Pca2₁ Hf0.5Zr0.5O2 with 6.25% Sn on the cation sites, (001) film at 0% biaxial strain, one quasi-random Hf15Zr15Sn2O64 cell / r²SCAN+rVV10 / mean Bader charge of Sn: 2.60 e / mean Bader charge of Hf: 2.73 e / mean Bader charge of Zr: 2.69 e / mean Bader charge of O: -1.35 e